First-principles data

formula, space group, theory, remark, result
PdRuF6, R-3, r2SCAN linear response, -, magnon band width W_mag (linear-response method) 103 meV; spin-wave velocity vsw from linear-response theory 22.3 km/s
SnBr2, No. 225, r2SCAN+rVV10, -, magnetic moment per atom 0.0 Bohr magnetons per atom
SrLaCuCoO5, No. 25, r2SCAN, -, V/N 13 Å^3/atom
SbAs3Se6, No. 4, r2SCAN+rVV10, -, ρ_calc 5.02 g/cm^3; cohesive energy per atom 2.97 eV per atom
V7O15, No. 2, r2SCAN+U, the magnetic order is undecided, site magnetic moment (max.) 1.41 Bohr magnetons; saturation magnetisation μ_0M_s 0.11 T; FM stabilisation energy against the most favourable competing order -3 meV per magnetic atom
CaCuSF, P4/nmm, r2SCAN, -, V/N 15 Å^3/atom
Co6Fe3S8, No. 166, PBE, -, magnetic moment per atom 0.0 Bohr magnetons per atom
AgIn, No. 51, r2SCAN, -, magnetic moment per atom 0.0 Bohr magnetons per atom
KAsSe2, No. 9, HSE06, -, calculated energy band gap 2.5 eV
Cs3Pt2, R-3c, r2SCAN+rVV10, -, magnetic moment per atom 0.0 Bohr magnetons per atom
Sc2Mn3Be, No. 51, r2SCAN, -, magnetic moment per atom 0.0 Bohr magnetons per atom
Sr2Pt, No. 205, PBE, -, magnetic moment per atom 0.0 Bohr magnetons per atom
Ni12Ga3Sn, No. 123, r2SCAN, -, V/N 11 Å^3/atom
Nb3B8, No. 12, PBE, -, V/N 10 Å^3/atom
SrVHO2, P4/mmm, r2SCAN+rVV10, -, magnetic moment per atom 0.0 Bohr magnetons per atom
Ti2FeNiSb2, R3m, r2SCAN, -, enthalpy of formation -0.6 eV per atom